DFT results

With DFT-r2SCAN, we obtain for CaBiO2Cl (space group P21/m) (at 600 K) a median speed (heat carriers along the best direction) of 1.9 km/s and a median lifetime (heat carriers along the best direction) of 2.8 ps.
Calculations on α-GeS (T/K = 300) with r2SCAN+rVV10 yield a median speed (heat carriers along the worst direction) of 1.5 km/s and a median lifetime (heat carriers along the worst direction) of 22 ps.
Calculations on RbCuHfSe2S (space group Cmcm) (at 300 K) with DFT-r2SCAN yield a median speed (heat carriers along the best direction) of 1.7 km/s and a median lifetime (heat carriers along the best direction) of 8.1 ps.
With DFT-r2SCAN, we obtain for ClErO3Se (space group Pnma, no. 62) (T/K = 300) a median speed (heat carriers along the best direction) of 2.2 km/s and a median lifetime (heat carriers along the best direction) of 6.6 ps.
Calculations on La2HfO5 (lanthanum hafnium oxide) (space group Pnma, no. 62) (T/K = 300) with DFT-r2SCAN yield a median speed (heat carriers along the worst direction) of 2.1 km/s and a median lifetime (heat carriers along the worst direction) of 38 ps.
Calculations on Ba3H2O5Sc2 (space group I4/mmm, no. 139) (T/K = 300) with DFT-r2SCAN yield a median speed (heat carriers along the best direction) of 2.6 km/s and a median lifetime (heat carriers along the best direction) of 20 ps.
Calculations on Rb2CoFeS4 (rubidium cobalt iron sulfide) (space group Fddd, no. 70) (T/K = 300) with r2SCAN+rVV10 (remark: These force constants put the top of the spectrum at 394 cm⁻¹, where frozen waves give 440, so the fit is doubtful) yield a median speed (heat carriers along the best direction) of 1.9 km/s and a median lifetime (heat carriers along the best direction) of 2.9 ps.
Calculations on Rb2TiP2 (rubidium titanium phosphide) (space group Ibam, no. 72) (T/K = 600) with r2SCAN+rVV10 yield a median speed (heat carriers along the best direction) of 3.3 km/s and a median lifetime (heat carriers along the best direction) of 0.95 ps.
With r2SCAN+rVV10, we obtain for CaSc2Te4 (calcium scandium telluride) (space group P2/m, no. 10) (T/K = 600) a median speed (heat carriers along the worst direction) of 1.1 km/s and a median lifetime (heat carriers along the worst direction) of 9.1 ps.
With r2SCAN+U, we obtain for NiPt2O6 (nickel platinum oxide) (space group P-31m, no. 162) (T/K = 600) a median speed (heat carriers along the best direction) of 1.9 km/s and a median lifetime (heat carriers along the best direction) of 9.5 ps.
With r2SCAN+rVV10, we obtain for AuSbSe (space group Cm, no. 8) (T/K = 300) a median speed (heat carriers along the best direction) of 1.4 km/s and a median lifetime (heat carriers along the best direction) of 17 ps.
Calculations on Mo3S4Se4W (space group P3m1, no. 156) (T/K = 300) with r2SCAN+rVV10 yield a median speed (heat carriers along the worst direction) of 1.4 km/s and a median lifetime (heat carriers along the worst direction) of 120 ps.